Compound & Case & Theory & Remark & Infrared intensity I⊥ (per cell, field perpendicular to the surface plane) [km/mol] \\
\hline
amorphous SiO2 surface model (OH coverage = 4.1 nm⁻²) & band of the rock of CH2 bonded to C and N (mixed with the rock of CH2 bonded to two C; bend of OH bonded to Si; the higher in wavenumber of 2 such; one mode per cell) at the reacting site after the step O-H* + SiMe3(NC4H8) → O-SiMe2(NC4H8)* + CH4, slab model with a cell area of 1.5 nm² & rev-vdW-DF2 & not checked against measurements; one small patch, and a learned potential made the glass; the product may have lower forms & 11 \\